Calculated properties

| crystal | case | method | remark | binding energy of the Mo 3d5/2 photoemission line (zero at the Fermi level, calibrated using one measured line) [eV] | Mo 3d5/2 BE shift from the substrate signal [eV] |
|---|---|---|---|---|---|
| half-monolayer (2×1) phase of O in triply coordinated sites on Mo(110) | surface Mo atom (bonded to H, O and 10 Mo; 1.2 Å below the adsorbate-free surface's top heavy atom) beside reacted CF3COOH (split into C2F3O2 (on Mo) and H (on Mo)), adsorbed at a surface density of 0.89 × 10¹⁴ per cm² | PBEsol ΔSCF on r2SCAN+rVV10 geometries | its lab check passed, but had no case like this; other products may be lower | 228.05 | 0.15 |